DFT results

When a pair made of Zr-site Al and Zr-site Y in HfZrO4 [Pc] (ferroelectric orthorhombic phase with alternating (001) planes of Hf and Zr, q = -1, S = 1/2, near-C1 symmetry) is calculated with DD-PBE0 on HSE06 geometries (remark: this charge is never the stable one), the integrated spin density summed over all Al sites is -0.01 electrons, the integrated spin density summed over all Hf sites is -0.01 electrons, the integrated spin density summed over all O sites is 1.02 electrons, the integrated spin density summed over all Y sites is 0.00 electrons and the integrated spin density summed over all Zr sites is 0.00 electrons.

We ran r²SCAN on HSE06 geometries on a pair made of Al-site Ge and Al-site Sc in w-AlN (charge state 0, total spin 1/2, approximate point group C1) (remark: this charge is never the stable one) and found that its integrated spin density summed over all Al sites is 0.14 electrons, its integrated spin density summed over all Ge sites is 0.24 electrons, its integrated spin density summed over all N sites is 0.43 electrons and its integrated spin density summed over all Sc sites is 0.20 electrons.

We ran r²SCAN on HSE06 geometries on a pair made of an Al-site vacancy and an interstitial H atom in theta-Al2O3 (+1 charge state, spin-3/2, at the Al site with 4 O neighbors at an average distance of 1.77 Å, near-Cs symmetry) and found that its integrated spin density summed over all Al sites is -0.06 electrons, its integrated spin density summed over all H sites is 0.00 electrons and its integrated spin density summed over all O sites is 3.06 electrons.

We ran DD-PBE0 on HSE06 geometries on a pair made of Ga-site Al and Ga-site Li in hexagonal GaN (charge state -1, total spin 1/2, approximate point group C1) and found that its integrated spin density summed over all Al sites is 0.00 electrons, its integrated spin density summed over all Ga sites is -0.01 electrons, its integrated spin density summed over all Li sites is 0.02 electrons and its integrated spin density summed over all N sites is 1.00 electrons.